| formula | space group | method | remark | net moment [μB/atom] |
|---|---|---|---|---|
| Tb$_{5}$Ni$_{2}$In | I4/mcm | r²SCAN | 4f moments left out; the magnetic order is undecided | 0.04 |
| Pa$_{2}$As$_{3}$Se | P4/nmm | r²SCAN | - | 0.00 |
| Ba2ScSbO6 | Fm-3m | r²SCAN | - | 0.00 |
| BaSc$_{6}$Sb$_{4}$ | I4/mmm | GGA-PBE | - | 0.00 |
| InZrTe$_{2}$ | R3m | r²SCAN+rVV10 | - | 0.00 |
| tr6-CaSi$_{2}$ | - | r²SCAN | - | 0.00 |
| ThNH | P42/mmc | r²SCAN+rVV10 | - | 0.00 |
| Ba$_{3}$Cu$_{2}$As$_{2}$F$_{2}$ | R$\bar{3}$m | r²SCAN | - | 0.00 |
| LiCaPtSn | F$\bar{4}$3m | r²SCAN | - | 0.00 |
| Ba$_{2}$RhTaO$_{6}$ | P$\bar{3}$m1 | r²SCAN | - | 0.00 |
| Ba$_{2}$Sr$_{2}$Pd$_{11}$Cd$_{2}$ | R$\bar{3}$m | r²SCAN | - | 0.00 |
| IrSeI | F$\bar{4}$3m | HSE06+D3 | - | 0.00 |
| RaCeN$_{2}$ | P4/nmm | r²SCAN | - | 0.00 |
| Ba$_{2}$PdBi | Fm$\bar{3}$m | r²SCAN+rVV10 | - | 0.00 |
| NaMgH$_{3}$ | R$\bar{3}$ | r²SCAN | - | 0.00 |
| D022-TiGa$_{3}$ | I4/mmm | r²SCAN | - | 0.00 |
| Tl$_{2}$Zn$_{3}$S$_{4}$ | P$\bar{4}$m2 | r²SCAN | - | 0.00 |
| LaIr$_{2}$P | P6$_{2}$22 | r²SCAN | - | 0.00 |
| Rh$_{3}$TlB$_{2}$ | R3m | r²SCAN+rVV10 | - | 0.00 |
| LiPd2Pb | Fm-3m | GGA-PBE | - | 0.00 |
| Ca4Bi2Se | Pbam | r²SCAN+rVV10 | - | 0.00 |
| K$_{2}$PtAs$_{2}$ | Cmcm | r²SCAN | - | 0.00 |
| BaSc$_{3}$Sb$_{2}$ | P4/nmm | GGA-PBE | - | 0.00 |
| SrSn$_{2}$As$_{2}$ | R$\bar{3}$m | r²SCAN+rVV10 | - | 0.00 |